Simulation summary

Ca4PSbO [I4mm]; SevenNet-0+D3(BJ) (machine-learned potential); mean atomic volume 23 Å^3/atom